Computed values

Rb₂LiNbS₄ in Fddd was studied in r²SCAN+rVV10, where its density equals 2.88 g/cm^3, its signed distance to the hull of all other phases (positive above) equals 9 meV atom⁻¹ and its cohesion energy equals 4.23 eV/atom.
ScNb4C4 in C2/m was studied in r2SCAN, where its magnetization M equals 0.0 μB/atom.